- skippenite (Bi2TeSe2) [R-3m]: r²SCAN+D4 bulk elastic modulus 31 GPa
- Ca₃Si₂P₄ [P2₁/c]: r²SCAN bulk elastic modulus 62 GPa
- ZnCoAl₄O₈ [F4̄3m]: r²SCAN+U bulk elastic modulus 212 GPa
- LaRh₂Zn₄ [P4₂/mnm]: r²SCAN bulk elastic modulus 112 GPa